Calculations on MoRh2Zn (P4/mmm) with PBEsol yield a unit cell dimension a of 2.793 Å and a c-axis length of 7.056 Å.